| crystal | space group | expt. | theory | strongest Raman line [cm-1] | strongest Raman line percent of area | strongest Raman line efficiency [×10⁻⁹ per cm per sr] | total Raman efficiency [×10⁻⁹ per cm per sr] | mean electronic permittivity |
|---|---|---|---|---|---|---|---|---|
| stibnite Sb2S3 | No. 62 | electronic permittivity = 7.2 (in the basal plane, 320 K, infrared reflectance) | r²SCAN+rVV10 and r²SCAN | 285 | 16 | 13000 | 80000 | 11.17 |